Simulation summary

Within PBE+D3(BJ), a sheet of MoSe2 (two layers, parallel, Se over a hollow) (remark: doubtful) is found to have an ionization energy of 4.98 eV.